LiAlTiSe4 (101) [I-4] by r²SCAN (remark: may be polar) => surface energy per unit area 0.44 J/m²
VCo3Pd2 [P-62m], (11-21) surface by r²SCAN => surface energy per unit area 1.95 J/m²
TlCoO2 (010) [Cmc21] by r²SCAN => surface energy per unit area 0.33 J/m²
PdAu (001) [I41/amd] by r²SCAN => surface energy per unit area 1.48 J/m²
Ti4Cr2InSn [P-4m2], (113) surface by r²SCAN => surface energy per unit area 1.77 J/m²
AgHgSiF7 (001) [I212121] by r²SCAN => surface energy per unit area 0.10 J/m²
MgTi4Mn2 (11-20) [R-3m] by r²SCAN => surface energy per unit area 1.74 J/m²
ZnMn4O5 (100) [I4/m] by r2SCAN+U => surface energy per unit area 1.07 J/m²
Nd3Tb3CrBiTe (10-10) [P-6] by GGA-PBEsol => surface energy per unit area 0.88 J/m²
monoclinic N2O4 [P21/c], (110) surface by r2SCAN+rVV10 => surface energy per unit area 0.16 J/m²
FeNi3Ge4 (10-1) [Pm] by GGA-PBEsol => surface energy per unit area 1.75 J/m²
Sc6CoSb2 (21-30) [P-62m], NM calculation by GGA-PBEsol => surface energy per unit area 1.21 J/m²